DFT results

crystal, symmetry, functional, remark, ΔE_f [eV per atom]
SrSn5Te6, C2/m, rev-vdW-DF2, doubtful: it includes the strain energy of another functional's geometry, -0.5
ZnNiH₃, #221, DFT-LDA, -, 0.1
VCuGa₂, #123, BLYP, -, 0.0
CaReF6, R-3, SevenNet-0+D3(BJ) (machine-learned potential), -, -2.7